- K4NiO4 in C2/m, #12: LDA (remark: doubtful: it includes the strain energy of another functional's geometry) formation energy per atom -1.48 eV atom⁻¹
- Ca2RhF8 in C2/m, (100) surface, 9.0 Å film: LDA (remark: doubtful: it includes the strain energy of another functional's geometry) surface energy γ 0.58 J/m2